Calculated properties

PBEsol gives the (100) surface of orthorhombic Ir3Co [Imm2] (t_film = 8.1 Å) a surface energy per unit area of 3.3 J m-2.